Calculated properties

crystal, symmetry, system, method, bulk modulus [GPa], experiment
AlMnSb₂O₆, "P1̄, no. 2", -, r²SCAN+rVV10, 43, -
Li4EuYbSn2, P4/mmm, -, r2SCAN, 37, -
NdC₄SeBr, "Pm, no. 6", -, r²SCAN+rVV10, 59, -
Au₄Mg₅Sc, "R3̄m, no. 166", -, r2SCAN, 78, -
BeLiN, "P2₁3, no. 198", -, r2SCAN, 121, -
IrAsSe, P213, -, r2SCAN, 168, -
PtNa₂O₂, "Immm, no. 71", -, r²SCAN+rVV10, 82, -
Be₅Fe, "P3̄m1, no. 164", -, r2SCAN, 133, -
CsCl-type RbF, -, -, r2SCAN, 37, "RbF (rock salt, Fm-3m): bulk modulus = 26.93 GPa (single crystal, 300 K, isothermal, ultrasonic pulse)"
Zn₂RuSr, "R3̄m, no. 166", ISPIN = 1, r2SCAN, 73, -
Cd₆Ag₂Pt₉Ba₂, "R3̄m, no. 166", -, r2SCAN, 120, -
HgAg₂O₂, "C2/m, no. 12", -, r²SCAN+rVV10, 38, -
Ta₅BAs₃, "P6₃/mcm, no. 193", -, PBE, 190, -
PtW, "P4/mmm, no. 123", -, r2SCAN, 320, -
Pd₃Ti₃Si₂P, "P6̄2m, no. 189", -, r2SCAN, 175, -
InOsTh, "Pnma, no. 62", -, r2SCAN, 122, -